DFT results

| compound | space group | method | interband ε_2 at 3 eV | interband ε_2 at 5 eV |
|---|---|---|---|---|
| CaIr4Bi12 | Im-3 | r²SCAN+rVV10 | 18 | 7.3 |